Br-passivated 2×1 Si(100) surface with each dimer atom capped by a single Br, one impact of a neutral 5 eV H atom, incident along the normal, aimed at a point 0.1 Å from the highest Si atom, on a line that passes 0.77 Å from Br 2.1 Å above the top and 0.10 Å from Si at the top, slab at 0 K, depths below the host's highest atom, negative above it / r²SCAN molecular dynamics (remark: the total energy wasn't well conserved; one trajectory, not a mean) / kinetic energy of the target slab 13.3 fs into the simulation: 0.16 eV / kinetic energy of the target slab 15.5 fs into the simulation: 0.18 eV / kinetic energy of the target slab 16.2 fs into the simulation: 0.22 eV / kinetic energy of the target slab 41.7 fs into the simulation: 0.40 eV / kinetic energy of the target slab 74.4 fs into the simulation: 0.82 eV / kinetic energy of the target slab 108.9 fs into the simulation: 1.01 eV
gaseous MoHCl3⁺, doublet, cation of: trichlorohydridomolybdenum / ωB97X-D3(BJ) / zero-point energy E_ZP: 0.305 eV / lowest vibrational frequency in the harmonic approximation: 58 cm⁻¹ / max. harmonic vib. freq.: 2119 cm⁻¹